DFT results

dried amorphous SiO₂ with 1.4 × 10¹⁴ free OH/cm² and strained, exposed surface Si, MoCl5 adsorbed on a full inhibitor layer of butanethiol (bound by BuSH → C4H9S* + H*; 0.7 per nm²), 10 Pa gas pressure, 1.45 nm² cell by transition-state theory on HSE06-D3(BJ)//r2SCAN+rVV10 (remark: not checked against measurements; one patch of a glass that a learned potential made; the slab has a lower form; with estimated vibrations) => base-10 logarithm of the equilibrium fractional coverage of the intact adsorbate at 400 °C, without reactions -7.1